crystal; system; functional; remark; result
amorphous Si3N4; H on N's site, mean over sites; HSE; "this method failed its lab check in oxides; a learned potential made the glass"; effective Hubbard U in charge state +1 -1.10 eV
a-Zr₁₈.₁₈Al₁₈.₁₈O₆₃.₆₄; point defect Si_O, site-averaged; HSE; "this method failed its lab check; a learned potential made the glass; only 3 of 6 sites gave a value"; effective Hubbard U in charge state 0 1.19 eV
a-Al₄₀O₆₀; point defect In_Al, site-averaged; HSE; "this method failed its lab check; a learned potential made the glass"; effective Hubbard U in charge state -1 -1.16 eV
a-Zr₃₃.₃₃O₆₆.₆₇; point defect Se_Zr, site-averaged; HSE; "this method failed its lab check; a learned potential made the glass"; "effective Hubbard U in charge state +1 -1.04 eV; effective Hubbard U in charge state 0 2.96 eV"